Simulation summary

With DD-RSH-CAM, we obtain for As-site F (FAs) in luzonite Ga$_{0.75}$Al$_{0.25}$As (alloy with an ordered atomic arrangement) a nearest-neighbor F-Al distance (charge state +2) of 1.72 Å, a magnitude of the F displacement from its lattice site for defect charge +2 of 0.61 Å, a nearest-neighbor F-Al distance (charge state 0) of 1.77 Å, a magnitude of the F displacement from its lattice site for defect charge 0 of 1.21 Å, a nearest-neighbor F-Al distance (charge state -2) of 1.68 Å and a magnitude of the F displacement from its lattice site for defect charge -2 of 1.19 Å.